First-principles data

near-interface N vacancy in SiO2/GaN(1-100), interface 2, 4.4 Å into GaN, 4×Ga coordination by TASK (remark: one site in one model; one charge is only metastable; the same calculation in HSE06 missed its lab check) => Fermi level position above the GaN VBM where the stable charge state changes between +3 and +2 -0.05 eV, Fermi level position above the GaN VBM where the stable charge state changes between +3 and +1 -0.11 eV, Fermi level position above the GaN VBM where the stable charge state changes between +2 and +1 -0.17 eV
N dangling bond (backed by three Ga) with added F near the interface of Al2O3 on GaN(0001), in the GaN, 1.3 Å away from interface 2 with Al2O3, nitrogen face (000-1) by HISS (remark: one site in one model; a lower structure may be missing; the passivant doesn't stay bonded at the defect; the defect moves or rebonds away from this site; the same calculation in HSE06 missed its lab check) => Fermi level position above the GaN VBM where the stable charge state changes between 0 and -1 1.64 eV, Fermi level position above the GaN VBM where the stable charge state changes between -1 and -2 2.47 eV